Simulation summary

NbRbO3 in P4mm, #99 | HSE06 | density 4.548 g/cm^3 | average nearest-neighbor distance 2.082 Å | lattice parameter a 3.802 Å | length of lattice vector c 5.717 Å | ⟨d_NN⟩ (Rb site, 8-fold coordination) 2.945 Å